Computed values

Q: What does DFT-r2SCAN give for the As_Si-V_Si complex in 4H-carborundum (kk configuration on Si sites, total magnetic moment 2 μ_B for q = -1 and 1 μ_B for q = -2) (remark: the spin is unsure; this method missed its lab check)?
A: The trap level E_t − E_v (-/2-) is 1.95 eV and the trap depth E_c − E_t (-/2-) is 0.65 eV.